rev-vdW-DF2//r²SCAN+rVV10 run on Si(100)-(2×1), with one H on each dimer atom, etch step (*Si)2(*SiH)Si(OH) + HF(g) → (*Si)2SiF(OH) + *SiH2 (HF breaking the Si-Si dimer bond), 1.18 nm² cell (remark: r2SCAN+rVV10 missed its lab check on barriers) finished: intrinsic activation energy (relative to the adsorbed reactant) = 1.50 eV, apparent activation barrier relative to the separated reactants = 1.00 eV, backward reaction barrier = 2.43 eV
RPBE//r²SCAN+rVV10 run on hydroxylated α-cristobalite SiO2(101) (4.9 OH/nm², single silanols), etch step (*O)SiF3 + HCl(g) → *OH + SiClF3(g) (HCl breaking the last Si-O back bond), simulation cell of 1.63 nm² (remark: r2SCAN+rVV10 missed its lab check on barriers) finished: energy barrier from the adsorbed reactants to the transition state = 1.30 eV, transition state energy ETS referenced to the free reactants = 1.25 eV, transition-state energy relative to the adsorbed products = 0.91 eV